Crystal  Space group  Theory  Reflectivity for light of wavelength 450 nm [%]  Reflectivity for light of wavelength 550 nm [%]  Reflectivity for light of wavelength 633 nm [%]  Reflectivity for light of wavelength 650 nm [%]
BaIrIn₂  Cmcm, orthorhombic  r2SCAN meta-GGA  44  49  54  55
RhPt₆Cu  P4/mmm, tetragonal  r2SCAN meta-GGA  70  74  76  76
Ba₃Pt₄Ga₂  C2/m, monoclinic  r2SCAN meta-GGA  42  46  48  47
AlTa₃S₆  P6₃/mcm, hexagonal  r2SCAN meta-GGA  40  38  38  39